Computed values

[PBEsol] zinc-blende AlP (F-43m), +1.2% uniaxial strain along [111]: calculated smallest direct gap = 3.037 eV; vs expt.: unstrained AlP (F-43m): smallest direct gap 3.55 eV (300 K)